Calculated properties

insertion reaction SiH2Cl2 + SiF2 → SiH2ClSiClF2 in the gas phase / ωB97M-V//ωB97X-D3(BJ) / heat of reaction ΔH at 298 K -112.4 kJ mol⁻¹ / Gibbs free energy of reaction at 100 °C and 1 bar -54.3 kJ mol⁻¹ / Gibbs free energy of reaction at 200 °C and 1 bar -38.1 kJ mol⁻¹ / Gibbs free energy of reaction at 300 °C and 1 bar -22.1 kJ mol⁻¹ / Gibbs free energy of reaction at 400 °C and 1 bar -6.1 kJ mol⁻¹
amorphous SiO2 with 4.1 OH/nm², reaction O-H* + Hf(NMe2)4 → O-Hf(NMe2)3* + HNMe2 (Hf(NMe2)4 = tetrakis(dimethylamido)hafnium) at a full inhibitor layer of butylphosphonic acid (bound by BuPO3H2 + OH* → PC4H10O3* + H2O; 3.4 per nm²), 1.45 nm² slab cell, gas phase at 10 Pa / transition-state theory on ωB97M-V//r2SCAN+rVV10 (remark: not checked against measurements; from a constrained structure, not a true saddle; one patch of a glass that a learned potential made; the slab has a lower form; with estimated vibrations) / log10(k/s⁻¹) from the adsorbed state at 250 °C -32.0
the reaction Ti(CH3CH(CH3)O)4* + H* → Ti(CH3CH(CH3)O)3* + CH3CH(CH3)OH* on Al-terminated Al3Ti(110) / rev-vdW-DF2 (remark: this method puts whole depositions too far uphill) / ΔE_rxn (species adsorbed separately) 1.03 eV
OSG (SiCOH) with a Si-CH2-Si to Si-O-Si ratio of 1:3 (Si32C16O48H32 cell), reaction Si-O + HBr → Si-Br + H-O of one molecule with one Si-O bond, saddle-point configuration for one bond chosen for a low-lying TS, originally 1.64 Å long, with target Si attached to 3 O and 1 C and departing O to 2 Si at 135° relative to the bond / r2SCAN+rVV10 (remark: the glass is a bond-switching model) / Si–O distance (attacked atom to leaving atom) 2.30 Å / distance between the attacked Si and the Br of the molecule 2.48 Å / interatomic distance between the reacting molecule's Br and the migrating H 2.19 Å / distance between the leaving-group oxygen and the transferring hydrogen 0.98 Å